DFT results

We ran DD-PBE0 on HSE06 geometries on In on Ga's site next to a vacancy of N in wurtzite GaN (P63mc) (charge +2, spin 1/2, about Cs symmetry, nucleus: Ga with 4 N at 1.92 to 2.01 Å, 5.19 Å from the atom with the most spin) (remark: rough, as it's sensitive to the k-mesh; the isotropic part lacks core polarization) and found that its gallium-69 contact hyperfine constant is 19.1 MHz and its Ga-69 dipolar hyperfine constant A_dip (A∥ = A_iso + 2A_dip) is 1.61 MHz.